Calculated properties

- WMoN2 in P3m1, +1.5% biaxial strain in the (0001) plane, other dimensions held: DFT-LDA DOS within ~0.4 eV of EF 0.385 states/eV per atom, average in-plane normal stress (+ tensile, − compressive) 11.90 GPa
- NiAs-type CrTe in P63/mmc, +2% uniaxial strain along [11-20], other dimensions held: MACE-MPA-0 (machine-learned potential) E_strain 2.608 meV/atom, applied uniaxial stress (σ > 0 for tension) 1.774 GPa
- orthorhombic NiGe in Pnma, no. 62: DFT (PBEsol) E_f -0.4 eV per atom
- AlPO4 in P21, -3% biaxial strain in the (010) plane: DFT (PBE) cell length a 4.934 angstrom, lattice parameter b 8.517 angstrom, c-axis length 5.007 angstrom, density 2.211 g/cm3, average nearest-neighbour interatomic distance 1.573 angstrom, minimum distance from Al to its nearest neighbors 1.742 angstrom [experimental value: unstrained AlPO4 (rhombohedral): density 2.56 g/cm³ (298 K)]
- Cu1 In1 Sb2 Zn1 in Pmmm, no. 47, external pressure of 6 GPa: DFT (PBE) volume 22 A^3/atom
- As3 Sb1 W1 in R-3c, no. 167: DFT (PBEsol) density 8.495 g/cm3, average nearest-neighbour interatomic distance 2.553 angstrom, cell length a 7.117 angstrom, c-axis length 14.18 angstrom, mean Sb-site bond distance (CN = 11) 3.159 angstrom
- K1 S2 Y1 in R-3m, no. 166, +1.5% [11-20] uniaxial strain, lateral dimensions fixed: PET-OMat-S (machine-learned potential) E_strain 1.633 meV/atom, applied uniaxial stress (σ > 0 for tension) 1.309 GPa
- W4Ag in Fmmm: DFT (PBE) longest Ag bond length in the first coordination shell 3.298 angstrom
- beta-TaNO in P2_1/c, no. 14: GLLB-SC (remark: doubtful) hole eff. mass (directional harmonic avg.) 1.266 m_0
- InS, sheet: DFT (PBEsol) ionization potential (IP) 6.4 eV
- ordered Ge0.25Si0.75C in P3m1, no. 156, under biaxial strain of +0.75% in the (0001) plane: GFN1-xTB (tight binding) volume 12 A^3/atom
- Ca2 Cl1 Fe1 O3, 2D slab, +2% equibiaxial in-plane strain: DFT (PBE) calculated bandgap 0.0 eV
- brookite TiO2 in Pbca, no. 61, -3% [001] uniaxial strain, lateral dimensions fixed: DFT (PBE) average nearest-neighbour interatomic distance 1.880 angstrom, minimum distance from O to its nearest neighbors 1.859 angstrom, longest O bond length in the first coordination shell 2.047 angstrom
- Al1 N1, +2% strain applied along the [0001] axis: BLYP effective mass of electrons 0.30 m_0
- rhombohedral MoS2, under biaxial strain of -3% in the (0001) plane: HSE06@PBE calculated direct gap Eg,dir 2.709 eV
- As1 Br1 Pb1 Sr1 in Pmm2, no. 25: PET-MAD-S 1.6+D3(BJ) (machine-learned potential) (remark: without LO-TO splitting) highest optical phonon frequency at Γ 183 cm^-1